formula  space group  case  theory  remark  result
CsMg₄As₃  P4/mmm  sulfur incorporated on the arsenic sublattice (8-fold site), substitution level 1/12  DFT (PBEsol)  doubtful  total spin moment per cell 0.097 μ_B; maximum atom-resolved spin moment 0.002 μ_B
Ba₂PtAl₂  R3̄m  (112̄0) facet, 8.6 Å slab  HSE06 hybrid DFT  -  calculated band gap 0.0 eV
ZrTiS₄  C2/m  selenium incorporated on the sulfur sublattice (next to 2 Ti and 1 Zr), substitution level 1/24  DD-PBE0  -  calculated widest band gap in the vicinity of the Fermi level 0.777 eV; calculated gap between the highest occupied and lowest unoccupied levels 0.777 eV
Ta3Nb3Ga2N2  Cm  -  DFT (PBEsol)  -  ΔEf -0.8 eV/atom
Sb₂STe₂  Cm  bromine incorporated on the sulfur sublattice (3-fold site), substitution level 1/6  HSE06+D3(BJ)  -  substitution energy -0.3 eV
B3 beryllium selenide  -  tin incorporated on the beryllium sublattice, substitution level 1/16  HSE06 hybrid DFT  -  lattice constant a 5.245 Å; mean dopant–neighbour distance over the 4 closest atoms 2.746 Å; relative change in volume per atom 6.013 %
Sc₅Co₄Cu  P4/mmm  (110) facet, 8.7 Å slab  DFT-LDA  doubtful: it includes the strain energy of another functional's geometry  γ_surf 1.9 J/m^2
TiMo₃C₂N₂  P6̄m2  neutral molybdenum monovacancy (next to 3 C and 3 N), 32 atoms per supercell  DFT-LDA  -  density of states N(E) averaged over approximately EF ± 0.4 eV 0.425 states/eV per atom
SrLiBiTe₃  P2₁/m  -  SOGGA  -  ΔEf -0.8 eV/atom
La₃ScAl₄O₁₂  Im3̄m  -  mBJ  -  electron effective mass 1.83 m_e
PbSn2S2Se  Cmc21  -  DFT (PBEsol)  without LO-TO splitting  top zone-centre optical mode 192 1/cm
YTi₂Rh₂  I4/mmm  (100) facet, 8.4 Å slab  HSE06 hybrid DFT  -  calculated band gap 0.0 eV
Ge₂SeTe  -  2D sheet  SCAN  doubtful  ionisation energy 4.3 eV
Li8TeS3  Pm-3m  -  PET-OMat-S (machine-learned potential)  -  GH 26.17 GPa; Hill Young's modulus EH 62.18 GPa; max. Γ phonon freq. (computed cell) 491.2 1/cm; energy relative to the composition-weighted average of Li₂S and Li₂Te in their Fm3̄m forms 36.06 meV atom⁻¹; Poisson's ratio νH in the Hill approximation 0.188; longitudinal acoustic velocity (polycrystalline average) 5.513 km s⁻¹
La₆Ag₅Al  -  (010) surface slab, slab thickness ca. 8 Å, Miller indices {110} in the underlying cubic lattice, Mg substitution at the outermost Ag positions  DFT-LDA  doubtful  density of states N(E) averaged over approximately EF ± 0.2 eV 1.247 states/eV per atom
TaNb₉  P4/mmm  -  r2SCAN meta-GGA  -  density of states N(E) averaged over approximately EF ± 0.2 eV 1.470 states/eV per atom